h-BN-like Zn0.67Mg0.33O with 16.7% Be substitution on the cation sublattice, layers constrained to be planar (fully relaxed Zn24Mg16Be8O48 supercell, one special quasi-random structure) was studied in r2SCAN+rVV10, where its CN_eff(O) equals 3.4 and its average bond distance of O to its bonded neighbors equals 1.883 angstrom.

Within rev-vdW-DF2, adsorbed TaBr3 on Al-terminated Al3Ta(110) (remark: this method missed its lab check) is found to have an energy of adsorption (negative = exothermic) of -4.22 eV and a formation energy E_f with respect to solid tantalum and gaseous HBr and H2 of -4.08 eV.

An O atom (bonded to 4 In; 2.63 Å from the defect) at an O vacancy (charge +2; the missing O was bonded to 3 In and 1 Zn; nearest metals Zn at 2.1 Å, In at 2.4 Å, In at 2.7 Å, In at 2.8 Å and Ga at 3.2 Å) in amorphous In-Ga-Zn oxide (In:Ga:Zn = 4:1:1) was studied in HSE06 on r2SCAN geometries (remark: such values missed their lab check; a learned potential made the glass; includes a lasting rearrangement of the glass), where its NQCC C_Q for ¹⁷O equals -2.92 MHz.

Within r2SCAN+rVV10, a β-Ga2O3(001) slab in vacuum (6 cation layers, bulk space group C2/m) (hkl for a 12.2 × 3.0 × 5.8 Å cell, adsorbate-free, in-plane cell optimized, areas quoted as cleaved) (remark: this method missed its lab check) is found to have an interlayer relaxation between cation layers 1 and 2 relative to the bulk (numbered from the surface, averaged over both faces) of 2.9 %, an interlayer relaxation between cation layers 2 and 3 relative to the bulk (numbered from the surface, averaged over both faces) of 2.0 % and an interlayer relaxation between cation layers 3 and 4 relative to the bulk (numbered from the surface, averaged over both faces) of 1.0 %.